{"formula": "bismuth indium sulfide BiInS", "sg": "C2/m", "xc": "HSE06", "theoretical lowest direct bandgap [eV]": 0.82}
{"formula": "InSb3Se6", "sg": "P21/m", "xc": "HSE06", "theoretical lowest direct bandgap [eV]": 0.64, "theoretical band gap in the presence of spin-orbit coupling [eV]": 0.60}
{"formula": "potassium gallium telluride KGaTe2", "sg": "I-42d", "xc": "HSE06", "theoretical lowest direct bandgap [eV]": 2.20, "calculated density [g/cm^3]": 4.08, "energy relative to the most stable decomposition products [meV/atom]": 35}
{"formula": "Ge2Te3", "sg": "C2/m", "xc": "HSE06", "theoretical lowest direct bandgap [eV]": 1.76}
{"formula": "CaFe2O4-type Dy2BaO4", "xc": "HSE06", "remark": "4f levels left out", "theoretical lowest direct bandgap [eV]": 4.75}
{"formula": "SnHfSi4O12", "sg": "C2/c", "xc": "HSE06", "theoretical lowest direct bandgap [eV]": 5.79}
{"formula": "Zn2PI", "sg": "I-42d", "xc": "HSE06", "theoretical lowest direct bandgap [eV]": 2.74, "calculated density [g/cm^3]": 4.56, "energy relative to the most stable decomposition products [meV/atom]": -12}
{"formula": "VO2(M1)", "sg": "P2_1/c", "xc": "HSE06", "theoretical lowest direct bandgap [eV]": 1.54}